Calculated properties

BaBiO2I (I4mm), +4.5% shear strain between [100] and [001] by r2SCAN -> elastic strain energy 2.143 meV/atom, σ_shear 0.615 GPa
CaMg2P2 (P-3m1), under uniaxial strain of -3.6% in the [0001] direction by PBEsol -> elastic strain energy 7.669 meV/atom, uniaxial normal stress (compression negative) -3.156 GPa
AuCa2CuP2 (P-6m2), biaxially strained by -0.5% in the (10-10) plane by SevenNet-0 (machine-learned potential) -> elastic strain energy 0.269 meV/atom, average in-plane stress (tensile positive) -0.428 GPa
chalcopyrite CuGaSe2 (I-42d), +1% biaxial strain in the (100) plane, other dimensions held by PBEsol -> elastic strain energy 2.021 meV/atom, average in-plane stress (tensile positive) 1.473 GPa
InGa3P3Sb (R3m), +1% biaxial strain in the (0001) plane, other dimensions held by LDA -> elastic strain energy 2.469 meV/atom, average in-plane stress (tensile positive) 1.679 GPa
As2Mg2Zn (P3m1), biaxially strained by -0.75% in the (0001) plane by PBEsol -> elastic strain energy 1.065 meV/atom, average in-plane stress (tensile positive) -1.096 GPa
Ba4PI4Br (C2/m), +1.6% biaxial strain in the (100) plane by PET-OMat-S (machine-learned potential) -> elastic strain energy 2.267 meV/atom, average in-plane stress (tensile positive) 0.460 GPa
BaSr2CaSe4 (Cmmm), -0.75% biaxial strain in the (010) plane by LDA -> elastic strain energy 1.540 meV/atom, average in-plane stress (tensile positive) -0.997 GPa